First-principles data

Br2I4Na2Re, two-dimensional structure | HSE06 | largest on-site spin moment: 2.667 Bohr magnetons